Calculated properties

Cs2TcI4Br2 [C2/m]
functional: r²SCAN+rVV10
effective mass of electrons: 5.00 mₑ

YbSi₂O₂N₂ [P1, no. 1]
functional: HSE06
calculated lowest direct bandgap: 2.29 eV
calculated fundamental gap including spin–orbit effects: 1.68 eV
calculated lowest direct energy gap with spin–orbit effects: 1.68 eV